Simulation summary

compound	space group	system	theory	calculated electronic band gap [eV]
RaI3Br	P1	-	r2SCANh	2.48
TiTa2HfSe8	Cm	-	r2SCAN+SOC	0.00
PdMoTi2	Fm-3m	(1 1 0) facet, 6.6 Å thick film	r2SCAN+SOC	0.00
PtNiFe6N2	Fm-3m	-	PBEsol+SOC	0.00